Simulation summary

When calcium astatide (CaAt2) [P-3m1] (under biaxial strain of +3% in the (0001) plane, other dimensions fixed) is calculated with HSE06+D3, the calculated VBM–CBM gap is 3.76 eV.
When NbSI2 [C2] is calculated with PBE0, the calculated VBM–CBM gap is 2.09 eV.